Simulation summary

Ga2In3As5 (R3m) was studied in HSE06, where its theoretical lowest direct bandgap equals 0.409 eV.